1. the gas-phase dissociative electron attachment e⁻ + AlS → Al⁻ + S: CCSD(T)//ωB97X-D3(BJ) (remark: not checked against measurements) thermodynamic threshold energy at 0 K 3.67 eV